DFT results

| Formula | Symmetry | System | Functional | Remark | Result |
|---|---|---|---|---|---|
| Si2N2O | Cmc21 | Ti on Si's site, charge -2, spin 1, about C1 symmetry, nucleus: Ti with 1 O at 1.91 Å and 3 N at 2.05 to 2.08 Å, part of the defect and with the most spin | DD-PBE0 on HSE06 geometries | transition-metal guests' couplings missed their lab check; this charge is never the stable one; the ground state is unsure; the orbital term is left out, and may be large | axial ⁴⁷Ti hyperfine coupling b (A∥ = a + 2b) 5.76 MHz |
| isolated Ni⁰–Lu⁰ atom pair | - | lowest-lying state found, central collision (b = 0), energy in the centre-of-mass frame | scalar-relativistic MP2 | not checked against measurements; far from CCSD(T), as second order isn't enough | distance of closest approach (at 1 eV) 1.572 Å; distance of closest approach (at 3 eV) 1.524 Å; distance of closest approach (at 10 eV) 1.413 Å |
| beryllium-doped Hf$_{0.5}$Zr$_{0.5}$O$_{2}$ in the polar Pca2_1 phase, Be on 3.12% of cation sites with compensating V_O on 1.56% of O sites | - | no applied stress, one SQS realization with cell contents Zr$_{16}$Hf$_{15}$BeO$_{63}$ | r²SCAN+rVV10 | - | mean Born effective charge of Be 1.97 e; mean Born effective charge of Hf 5.22 e; mean Born effective charge of Zr 5.29 e; mean Born effective charge of O -2.62 e |
| amorphous Si3N4 with 4.3 NH2 and 4.3 NH per nm² | - | reaction [C6H5S]* + Ru(tmm)(CO)3 → [C6H5S]Ru(tmm)(CO)2* + CO (Ru(tmm)(CO)3 = tricarbonyl(trimethylenemethane)ruthenium) at a full inhibitor layer of benzenethiol (bound by PhSH + NH2* → C6H5S* + NH3; 3.4 per nm²), 1.16 nm² cell | ωB97M-V//r²SCAN+rVV10 | not checked against measurements; a higher saddle may lie on the way; an unconfirmed saddle; its edge-sharing tetrahedra may be unusually reactive; one patch of a glass that a learned potential made; the slab has a lower form | transition-state energy (relative to the separated reactants) 2.44 eV; activation barrier (from the adsorbed state) 3.03 eV |